## Nb4S2Se2Ta in #12, (001) slab, 6.9 Å film
DFT-PBEsol results
DOS within ~0.2 eV of EF: 0.703 states/eV per atom

## hcp indium in #194
r2SCAN+SOC results
DOS within ~0.4 eV of EF: 0.457 states/eV per atom

## Ge2Sn in #141, (001) slab, 9.0 Å film, hydrogen-capped
PET-MAD-S 1.6 (machine-learned potential) results
excess energy per unit surface area vs. the bulk and free H2 molecules: 0.597 J m-2

## Cd2Mg2SeTe3 in #160, neutral Se interstitial, 32-atom cell
SCAN0 results
computed max. energy gap near EF: 2.437 eV
computed HOMO-LUMO gap: 2.437 eV

## GaLaPd2 in #194, (10-10) slab, 11.4 Å film
DFT-PBEsol results
DOS within ~0.2 eV of EF: 0.580 states/eV per atom

## Ca6HfS8 in #225
LAK results
remark: doubtful: it includes the strain energy of another functional's geometry
formation energy: -2.35 eV atom⁻¹

## Co3Fe2 in #139, neutral Fe-on-Co antisite defect (8-fold site), 25-atom cell
DFT (r2SCAN) results
DOS within ~0.4 eV of EF: 0.467 states/eV per atom
DOS spin polarization near EF: -43.98 %
total magnetic moment per cell: 55.9 Bohr magnetons
largest on-site spin moment: 2.903 Bohr magnetons

## AuCoO2 in #166, (11-20) slab, 10.0 Å film
DFT (r2SCAN) results
electron work function: 4.92 eV

## AgCu2 in #8, neutral Ag-site vacancy (site 1 of 3), 36-atom cell
DFT (LDA) results
DOS within ~0.4 eV of EF: 0.294 states/eV per atom

## MgSc2Sn2 in #127, (100) slab, 11.1 Å film
hybrid DFT (HSE06) results
electron work function: 3.34 eV

## vanadium monoxide in #129, (100) slab, 7.0 Å film
DFT-PBEsol results
surface energy: 1.11 J m-2

## Au2GaSb in #122, (110) slab, 6.4 Å film
HISS results
computed band gap Eg: 0.00 eV